DFT results

According to r2SCAN+rVV10, a surface Mo atom (bonded to O and 10 Mo, and to S of the adsorbate; 1.1 Å below the adsorbate-free surface's top heavy atom) beside reacted H2S (split into SH (on Mo) and H (on Mo)) on (110) surface of molybdenum with a 2×1 superstructure of oxygen in threefold hollows at half-monolayer coverage (adsorbate coverage of 0.89 per nm²) (remark: other products may be lower) has a bond length Mo-O of 2.09 Å, a shortest bond length Mo-Mo of 2.67 Å, a longest bond length Mo-Mo of 3.22 Å and a bond length Mo-S (to the adsorbate) of 2.48 Å.